HSE06 gives O1 Ti1 (P$\bar{6}$m2) a calculated energy gap of 0.0 eV.

r2SCAN gives YMg4Ru (Cmmm) a calculated energy gap of 0.0 eV.

r2SCAN+rVV10 predicts that Ba2 Bi2 Sc1 (Ibam) has an electronic DOS at the Fermi energy of 0.26 per eV per atom.

r2SCAN+U gives O12 Sr1 W4 (Im$\bar{3}$m) a L* of 29, a CIELAB a* (+ red, − green) of 59, a b* coordinate in CIELAB colour space of -9 and a chroma in the CIE L*a*b* colour space of 59.